Simulation summary

According to HSE06 on r2SCAN geometries, an O atom (bonded to 1 In and 2 Ga at 1.86 to 2.16 Å) in a-InGaZnO4 (low density, 5.53 g/cc) (no defects, quench #8) (remark: such values missed their lab check; a learned potential made the glass) has a quadrupole coupling C_Q of ¹⁷O of 4.56 MHz. At the r2SCAN+rVV10 level, SiCl4 adsorbed on Si(110) covered by a monolayer of hydrogen (one atom bound to each uppermost Si) (cell footprint 1.25 nm²) shows a change in the cell's dipole moment on adsorption (positive if its positive end points outward) of 0.03 e Å, a zero-point correction to the adsorption energy of 0.01 eV and a harmonic entropy of adsorption (250 °C, 1 bar) of -145 J/(mol K). According to transition-state theory on r2SCAN+rVV10, the reaction N-H* + Mo(NMe2)4 → N-Mo(NMe2)3* + HNMe2 (Mo(NMe2)4 = tetrakis(dimethylamido)molybdenum) at a full inhibitor layer of acetic acid (bound by AcOH + NH2* → C2H3O2* + NH3; 4.3 per nm²), less one molecule per cell, on amorphous Si3N4, surface groups: 4.3 NH2/nm² + 4.3 NH/nm² (1.16 nm² surface unit cell, gas-phase pressure of 10 Pa) (remark: not checked against measurements; its edge-sharing tetrahedra may be unusually reactive; its electronic state is in doubt; one patch of a glass that a learned potential made; the slab has a lower form; with estimated vibrations) has a log10 of the net rate per site in s⁻¹, ignoring competing reactions (150 °C) of -15.2, a log10 of the net rate per site in s⁻¹, ignoring competing reactions (250 °C) of -13.3 and a log10 of the net rate per site in s⁻¹, ignoring competing reactions (350 °C) of -11.9. At the LAK + Landauer transport level, Ag at the Σ9 symmetric tilt GB in bcc Mo with boundary plane (221) and tilt axis [1-10] (substituted for Mo, areal solute concentration 3.36 atoms/nm²) (remark: the same calculation in r2SCAN missed its lab check on pure metals' clean boundaries; may not be converged) shows a specific resistance added to the clean boundary's of 0.026 fΩ m², a specific resistance of 0.970 fΩ m², a mean electron reflection probability of 52.7 % and a Landauer conductance per area of 0.5436 ×10¹⁵ S/m². According to rev-vdW-DF2, the band of the wag of NH2 bonded to Mo (mixed with the Mo-N stretch of NH2 bonded to Mo; one mode per cell) at the reacting site after the step O-MoCl4* + NH3 → O-MoCl3(NH2)* + HCl (earlier: MoCl5 binds at O-H and loses Cl as HCl) on hydroxylated α-cristobalite SiO2(101) (single silanols, 4.9 OH/nm²) (cell covering 1.6 square nanometres) (remark: not checked against measurements; the product may have lower forms; less sure, as it couples to atoms that were held) has an infrared intensity (per cell, field normal to the surface) of 41 km/mol. According to r2SCAN+rVV10, the etch step *HfF4 + *O + HF(g) + H2O(g) → *HfF4-F + *O-H + H2O(g) (HF splitting its H-F bond over HfF4 and O, with H2O as the proton's relay) on a-HfO2 with an areal fluorine density of 6.7×10¹⁴ cm⁻² (reactant-state bonds at one Hf centre: r(Hf–O) = 1.96/2.03/2.03 Å, r(Hf–F) = 2.16/2.18/2.25/2.43 Å, cell area = 1.19 nm²) (remark: one patch of a glass that a learned potential made; one site of one small amorphous model; the saddle covers only a later part of the step; the surface is metastable, as it has a lower form) has a zero-point correction to the activation barrier (from the adsorbed state) of 0.04 eV and a zero-point correction to the transition-state energy (relative to the separated reactants) of 0.20 eV. At the LAK on r2SCAN geometries level, an O atom (bonded to 3 In and 1 Zn at 2.06 to 2.33 Å) in amorphous InGaZnO_x (In/Ga/Zn molar ratio 4/1/1) (no defects, quench #2) (remark: such values missed their lab check; a learned potential made the glass) shows a quadrupole coupling C_Q of ¹⁷O of 2.28 MHz. At the RPBE//rev-vdW-DF2 level, SiF2* → SiF* + F* on the Si-terminated tetragonal MoSi2(112) surface (remark: the surface itself rearranges) shows an activation barrier from the adsorbed reactant of 0.72 eV and an energy of the transition state relative to the gas-phase reactant of -0.61 eV. According to RPBE//rev-vdW-DF2, the dissociation step *CCHCHCCC → *CCHCHCC + *C on the (10-11) facet of Ru (remark: not checked against measurements) has a reaction energy (each species adsorbed separately) of -0.38 eV. According to RPBE, the jump of one solute V atom into a neighboring Al vacancy in Al (Fm-3m) (2.83 Å jump with fractional vector 0, 0.5, 0.5) (remark: not checked against measurements; sensitive to the k-points; not relaxed in its magnetic state) has an energy barrier of 1.34 eV. At the DFT-HSE06 level, a Fe substitutional on Al in alpha-Al2O3 (M_tot = 4 μ_B at q = +1, M_tot = 5 μ_B at q = 0, metastable state at q = +1) (remark: such values missed their lab check) shows an emission width at 0 K (electron capture at charge +1) of 0.79 eV. According to BEEF-vdW on rescaled rev-vdW-DF2 geometries, H in place of one Si atom 4.9 Å below the Ni/Si-terminated NiSi(111) surface (axes b < a < c, H sits at the side of the vacancy, whose formation is included) (remark: the same calculation in rev-vdW-DF2 missed its lab check on pure metals) has a substitution energy (H taken from gaseous ½ H2, Si returned to solid Si) of 1.67 eV. According to RPBE, L12 Al3Sc (Pm-3m) has a lattice constant a of 4.1379 Å. When it is measured, a = 4.1 Å (Cu3Au type).